Computed values

Within LDA, MgPbSSe in P-6m2 (+1.6% biaxial strain in the (0001) plane) is found to have an average volume per atom of 23 A^3/atom.